Crystal  Symmetry  Case  Method  Result
GaN  -  ($\mathrm{Fe_{Ga}}$–$\mathrm{Zn_{Ga}}$) defect complex, charge 0, spin 2, about C1 symmetry, nucleus: Ga with 4 N at 1.94 to 1.99 Å, 3.19 Å from the atom with the most spin  HSE06  nuclear quadrupole coupling constant (NQCC) of gallium-69 13.9 MHz; EFG asymmetry parameter η 0.22; spin-up minus spin-down electron count in the atom's Voronoi cell 0.005 electrons; l = 0 projected spin population in the atom's PAW sphere 0.003 electrons; p-orbital spin population in the atom's PAW sphere 0.002 electrons; d-orbital spin population in the atom's PAW sphere -0.001 electrons
beta-Ga$_{2}$O$_{3}$  No. 12  ($\mathrm{C_{O}}$–$\mathrm{Mg_{Ga}}$) defect complex, charge 0, spin 1/2, on the O site with 3 Ga at a mean 1.91 Å and the Ga site with 6 O at a mean 2.00 Å, about C1 symmetry, nucleus: Ga with 3 O at 1.83 to 1.89 Å and 1 C at 1.93 Å, 1.93 Å from the atom with the most spin  PBEsol on HSE06 geometries  nuclear quadrupole coupling constant (NQCC) of gallium-69 -40.6 MHz; spin-up minus spin-down electron count in the atom's Voronoi cell 0.018 electrons
AlN  -  ($\mathrm{Ga_{Al}}$–$\mathrm{V_{Al}}$) defect complex, charge -2, spin 1/2, about Cs symmetry, nucleus: Ga with 4 N at 1.91 to 1.95 Å, part of the defect, 1.92 Å from the atom with the most spin  PBEsol on HSE06 geometries  nuclear quadrupole coupling constant (NQCC) of gallium-69 -15.1 MHz; spin-up minus spin-down electron count in the atom's Voronoi cell 0.000 electrons